DFT results

AgInSe2O8 in C2/m, S substituting for O (site 2 of 3), 1 in 32 by RS-DDH → calculated widest gap in the density of states around E_F 4.351 eV, calculated occupied-unoccupied gap 4.351 eV
In1 Pd1 Pt1 Y1 in P3̄m1, no. 164, neutral Pt vacancy (V_Pt), 32-atom supercell, elemental reference states by PBEsol → energy of formation 1.8 eV
FeRh4AuGa2 in P4/mmm, neutral Ga vacancy (next to 4 Au and 8 Rh), 32-atom cell by HSE06 (remark: doubtful) → net spin magnetic moment per cell 22.53 Bohr magnetons
Ge1 La2 Rh3 in P6₃/mmc, no. 194 by optB86b-vdW → DOS within ~0.4 eV of E_F 0.670 states/eV per atom
Ge2 Ni1 Pd1 in P2₁/m, no. 11 by r²SCAN → E_f -0.3 eV per atom
Ag1 Bi2 Cu1 In12 in I4/mmm, no. 139 by r²SCAN → E_f 0.1 eV per atom
Nb2 O5 in C2/m, no. 12, substitutional Pt impurity at the Nb site (Pt_Nb), 1 of 8 replaced by DD-RSH-CAM → calculated widest gap in the density of states around E_F 4.198 eV, calculated occupied-unoccupied gap 4.198 eV, net spin magnetic moment per cell 1 Bohr magnetons, largest local spin magnetic moment μ_spin 0.725 Bohr magnetons [observed: undoped Nb2 O5 (phase not stated): band gap = 3.4 eV (approximate)]
Ge2 Nb1 in P6₄22, no. 181, (0001) surface plane, 13.5 Å thin film by PBEsol → vacuum work function 4.3 eV
Ga2 La5 Ru3 in I2₁3, no. 199, substitutional Zn impurity at the Ga site (Zn_Ga), 1 of 8 replaced by r²SCAN+D3(BJ)-ATM (remark: doubtful) → net spin magnetic moment per cell 1.023 Bohr magnetons
Bi1 F6 Rh1 in R3̄, no. 148, substitutional Hf impurity at the Bi site (Hf_Bi), 1 of 4 replaced by PBEsol → net spin magnetic moment per cell 1 Bohr magnetons, largest local spin magnetic moment μ_spin 0.237 Bohr magnetons
C1 Mg1 N2 in R3̄m, no. 166, substitutional Bi impurity at the Mg site (Bi_Mg), 1 of 8 replaced by HSE06 (remark: doubtful: it includes the strain energy of another functional's geometry) → substitutional energy 6.8 eV
LaYbO3 in Pnma by r²SCAN (remark: 4f levels left out) → calculated min. direct gap 5.138 eV
Ba2 Ge1 O2 S2 in P2₁/m, no. 11, (0 1 0) surface plane, 15.3 Å thin film by r²SCAN+D3(BJ) → ionization potential (IP) 5.9 eV
Zr5TiTa2N2 in I4/mmm by PBEsol → transverse elastic wave velocity in the polycrystal 3.178 km s⁻¹, Debye characteristic temperature from elastic data 409.9 K
Au1 Pt2 in I4/mmm, no. 139, (1 1 0) surface plane, 9.9 Å thin film by r²SCAN → DOS within ~0.2 eV of E_F 1.227 states/eV per atom
S3 Sn1 Sr1 in R3̄, no. 148, substitutional vanadium impurity at the Sn site, 1 of 6 replaced by r²SCAN → net spin magnetic moment per cell 1 Bohr magnetons, largest local spin magnetic moment μ_spin 1.059 Bohr magnetons